DFT results

(101)-oriented α-cristobalite SiO2 with a single-silanol surface concentration of 4.9 × 10¹⁴ cm⁻², N atom (in C7H12NOZr; bonded to 2 C and Zr) of the adsorbed product of the step O-Zr(C5H5)(NMe2)2* + H2O → O-Zr(C5H5)(NMe2)(OH)* + HNMe2 (earlier: ZrCp(NMe2)3 binds at O-H and loses NMe2 as HNMe2), coverage 0.61 per nm² by r2SCAN ΔSCF on r2SCAN+rVV10 geometries (remark: not checked against measurements; the product may have lower forms) → ΔBE(N 1s) relative to N bound to 2 C and Zr in CpZr(NMe2)3 vapor 0.52 eV, initial-state part of the N 1s shift (relative to N bonded to 2 C and Zr in gaseous ZrCp(NMe2)3) 1.00 eV, final-state (screening) part of the N 1s shift (relative to N bonded to 2 C and Zr in gaseous ZrCp(NMe2)3) -0.48 eV